formula	space group	system	method	remark	result
Mg<sub>2</sub>YBaLi<sub>3</sub>Sb<sub>4</sub>	P3m1, #156	temperature: 300	r²SCAN	-	phonon thermal conductivity κ<sub>ph</sub> in the direction where it is highest, from the Boltzmann equation with r2SCAN at 300 K 3.14 W/mK; isotopically pure average lattice thermal conductivity at 300 K (r2SCAN, BTE) 2.79 W/mK; r2SCAN BTE 4ph share of heat-carrying phonon scattering at T = 300 K 8.9 %; phonon mean-free-path at a normalised accumulated thermal conductivity of 0.5 at 300 K (Peierls–Boltzmann equation, r²SCAN) 30.0 nm; lattice contribution to the thermal conductivity along a at 300 K (Boltzmann transport, r2SCAN functional) 3.14 W/mK; b-axis lattice thermal conductivity at 300 K from the Boltzmann transport equation with r2SCAN 3.14 W/mK
3R-CuLaO<sub>2</sub>	-	temperature: 300	r²SCAN	-	phonon thermal conductivity κ<sub>ph</sub> in the direction where it is highest, from the Boltzmann equation with r2SCAN at 300 K 20.28 W/mK; isotopically pure average lattice thermal conductivity at 300 K (r2SCAN, BTE) 15.04 W/mK; r2SCAN BTE 4ph share of heat-carrying phonon scattering at T = 300 K 18.8 %; phonon mean-free-path at a normalised accumulated thermal conductivity of 0.5 at 300 K (Peierls–Boltzmann equation, r²SCAN) 165.3 nm; lattice contribution to the thermal conductivity along a at 300 K (Boltzmann transport, r2SCAN functional) 12.34 W/mK; b-axis lattice thermal conductivity at 300 K from the Boltzmann transport equation with r2SCAN 12.34 W/mK
Hf3CO4	Cmcm	temperature: 300	r²SCAN	-	phonon thermal conductivity κ<sub>ph</sub> in the direction where it is highest, from the Boltzmann equation with r2SCAN at 300 K 15.65 W/mK; isotopically pure average lattice thermal conductivity at 300 K (r2SCAN, BTE) 14.36 W/mK; r2SCAN BTE 4ph share of heat-carrying phonon scattering at T = 300 K 6.0 %; phonon mean-free-path at a normalised accumulated thermal conductivity of 0.5 at 300 K (Peierls–Boltzmann equation, r²SCAN) 91.6 nm; lattice contribution to the thermal conductivity along a at 300 K (Boltzmann transport, r2SCAN functional) 15.20 W/mK; b-axis lattice thermal conductivity at 300 K from the Boltzmann transport equation with r2SCAN 12.06 W/mK
SrSiTeO6	P312	-	r²SCAN	-	phonon thermal conductivity κ<sub>ph</sub> in the direction where it is highest, from the Boltzmann equation with r2SCAN at 300 K 12.96 W/mK
TlNi<sub>2</sub>Fe<sub>6</sub>LaSb<sub>24</sub>	R-3, #148	temperature: 300	r²SCAN	-	phonon thermal conductivity κ<sub>ph</sub> in the direction where it is highest, from the Boltzmann equation with r2SCAN at 300 K 2.62 W/mK; isotopically pure average lattice thermal conductivity at 300 K (r2SCAN, BTE) 2.43 W/mK; r2SCAN BTE 4ph share of heat-carrying phonon scattering at T = 300 K 8.9 %; phonon mean-free-path at a normalised accumulated thermal conductivity of 0.5 at 300 K (Peierls–Boltzmann equation, r²SCAN) 44.4 nm; lattice contribution to the thermal conductivity along a at 300 K (Boltzmann transport, r2SCAN functional) 2.31 W/mK; b-axis lattice thermal conductivity at 300 K from the Boltzmann transport equation with r2SCAN 2.31 W/mK
InAg<sub>2</sub>TlO<sub>4</sub>	P-3m1, #164	temperature: 300, grain: 50	r²SCAN	without scattering by electrons	phonon thermal conductivity κ<sub>ph</sub> in the direction where it is highest, from the Boltzmann equation with r2SCAN at 300 K 11.76 W/mK; isotopically pure average lattice thermal conductivity at 300 K (r2SCAN, BTE) 9.61 W/mK; lattice contribution to the thermal conductivity along a at 300 K (Boltzmann transport, r2SCAN functional) 8.46 W/mK; b-axis lattice thermal conductivity at 300 K from the Boltzmann transport equation with r2SCAN 8.46 W/mK; c-axis lattice thermal conductivity at 300 K from the Boltzmann transport equation with r2SCAN 11.76 W/mK
ordered LiHf<sub>0.5</sub>Ti<sub>0.5</sub>IrGe<sub>0.5</sub>Si<sub>0.5</sub>	R3m, #160	temperature: 300	r²SCAN	-	phonon thermal conductivity κ<sub>ph</sub> in the direction where it is highest, from the Boltzmann equation with r2SCAN at 300 K 10.71 W/mK; isotopically pure average lattice thermal conductivity at 300 K (r2SCAN, BTE) 10.25 W/mK; r2SCAN BTE 4ph share of heat-carrying phonon scattering at T = 300 K 4.3 %; phonon mean-free-path at a normalised accumulated thermal conductivity of 0.5 at 300 K (Peierls–Boltzmann equation, r²SCAN) 59.5 nm; lattice contribution to the thermal conductivity along a at 300 K (Boltzmann transport, r2SCAN functional) 10.71 W/mK; b-axis lattice thermal conductivity at 300 K from the Boltzmann transport equation with r2SCAN 10.71 W/mK
ordered Hg<sub>0.75</sub>Zn<sub>0.25</sub>S	I-42m, #121	temperature: 300	r²SCAN	-	phonon thermal conductivity κ<sub>ph</sub> in the direction where it is highest, from the Boltzmann equation with r2SCAN at 300 K 0.62 W/mK; isotopically pure average lattice thermal conductivity at 300 K (r2SCAN, BTE) 0.60 W/mK; r2SCAN BTE 4ph share of heat-carrying phonon scattering at T = 300 K 37.7 %; phonon mean-free-path at a normalised accumulated thermal conductivity of 0.5 at 300 K (Peierls–Boltzmann equation, r²SCAN) 13.5 nm; lattice contribution to the thermal conductivity along a at 300 K (Boltzmann transport, r2SCAN functional) 0.62 W/mK; b-axis lattice thermal conductivity at 300 K from the Boltzmann transport equation with r2SCAN 0.62 W/mK
PdSiSe<sub>3</sub>	C2/m, #12	-	r2SCAN+rVV10	-	phonon thermal conductivity κ<sub>ph</sub> in the direction where it is highest, from the Boltzmann equation with r2SCAN at 300 K 24.37 W/mK
ZnGa2GeN4	I-42m	temperature: 300, grain: 20	r²SCAN	-	phonon thermal conductivity κ<sub>ph</sub> in the direction where it is highest, from the Boltzmann equation with r2SCAN at 300 K 91.72 W/mK; isotopically pure average lattice thermal conductivity at 300 K (r2SCAN, BTE) 97.88 W/mK; r2SCAN BTE 4ph share of heat-carrying phonon scattering at T = 300 K 3.5 %; phonon mean-free-path at a normalised accumulated thermal conductivity of 0.5 at 300 K (Peierls–Boltzmann equation, r²SCAN) 354.4 nm; lattice contribution to the thermal conductivity along a at 300 K (Boltzmann transport, r2SCAN functional) 86.79 W/mK; b-axis lattice thermal conductivity at 300 K from the Boltzmann transport equation with r2SCAN 86.79 W/mK
TaSnInO<sub>6</sub>	P312, #149	temperature: 300	r²SCAN	-	phonon thermal conductivity κ<sub>ph</sub> in the direction where it is highest, from the Boltzmann equation with r2SCAN at 300 K 18.05 W/mK; isotopically pure average lattice thermal conductivity at 300 K (r2SCAN, BTE) 17.49 W/mK; r2SCAN BTE 4ph share of heat-carrying phonon scattering at T = 300 K 2.9 %; phonon mean-free-path at a normalised accumulated thermal conductivity of 0.5 at 300 K (Peierls–Boltzmann equation, r²SCAN) 66.8 nm; lattice contribution to the thermal conductivity along a at 300 K (Boltzmann transport, r2SCAN functional) 17.00 W/mK; b-axis lattice thermal conductivity at 300 K from the Boltzmann transport equation with r2SCAN 17.00 W/mK
ordered Mg<sub>2.75</sub>Hg<sub>0.25</sub>As<sub>2</sub>	I4<sub>1</sub>, #80	temperature: 300	r2SCAN+rVV10	-	phonon thermal conductivity κ<sub>ph</sub> in the direction where it is highest, from the Boltzmann equation with r2SCAN at 300 K 1.04 W/mK; isotopically pure average lattice thermal conductivity at 300 K (r2SCAN, BTE) 1.00 W/mK; r2SCAN BTE 4ph share of heat-carrying phonon scattering at T = 300 K 8.4 %; phonon mean-free-path at a normalised accumulated thermal conductivity of 0.5 at 300 K (Peierls–Boltzmann equation, r²SCAN) 114.5 nm; lattice contribution to the thermal conductivity along a at 300 K (Boltzmann transport, r2SCAN functional) 1.04 W/mK; b-axis lattice thermal conductivity at 300 K from the Boltzmann transport equation with r2SCAN 1.04 W/mK
MgKBO<sub>3</sub>	P2<sub>1</sub>3, #198	temperature: 300	r2SCAN+rVV10	-	phonon thermal conductivity κ<sub>ph</sub> in the direction where it is highest, from the Boltzmann equation with r2SCAN at 300 K 2.65 W/mK; isotopically pure average lattice thermal conductivity at 300 K (r2SCAN, BTE) 2.66 W/mK; r2SCAN BTE 4ph share of heat-carrying phonon scattering at T = 300 K 11.0 %; phonon mean-free-path at a normalised accumulated thermal conductivity of 0.5 at 300 K (Peierls–Boltzmann equation, r²SCAN) 16.1 nm; lattice contribution to the thermal conductivity along a at 300 K (Boltzmann transport, r2SCAN functional) 2.65 W/mK; b-axis lattice thermal conductivity at 300 K from the Boltzmann transport equation with r2SCAN 2.65 W/mK
TiTaIrPtGe2	R3m, No. 160	-	r²SCAN	-	phonon thermal conductivity κ<sub>ph</sub> in the direction where it is highest, from the Boltzmann equation with r2SCAN at 300 K 23.12 W/mK
FeCoSe<sub>2</sub>	P-4m2, #115	temperature: 300	r²SCAN	without scattering by spins	phonon thermal conductivity κ<sub>ph</sub> in the direction where it is highest, from the Boltzmann equation with r2SCAN at 300 K 16.77 W/mK; isotopically pure average lattice thermal conductivity at 300 K (r2SCAN, BTE) 16.71 W/mK; lattice contribution to the thermal conductivity along a at 300 K (Boltzmann transport, r2SCAN functional) 16.77 W/mK; b-axis lattice thermal conductivity at 300 K from the Boltzmann transport equation with r2SCAN 16.77 W/mK; c-axis lattice thermal conductivity at 300 K from the Boltzmann transport equation with r2SCAN 15.40 W/mK
HfSr<sub>2</sub>Se<sub>4</sub>	Pbam, #55	temperature: 300	r2SCAN+rVV10	-	phonon thermal conductivity κ<sub>ph</sub> in the direction where it is highest, from the Boltzmann equation with r2SCAN at 300 K 2.49 W/mK; isotopically pure average lattice thermal conductivity at 300 K (r2SCAN, BTE) 1.57 W/mK; r2SCAN BTE 4ph share of heat-carrying phonon scattering at T = 300 K 14.8 %; phonon mean-free-path at a normalised accumulated thermal conductivity of 0.5 at 300 K (Peierls–Boltzmann equation, r²SCAN) 7.7 nm; lattice contribution to the thermal conductivity along a at 300 K (Boltzmann transport, r2SCAN functional) 1.33 W/mK; b-axis lattice thermal conductivity at 300 K from the Boltzmann transport equation with r2SCAN 0.86 W/mK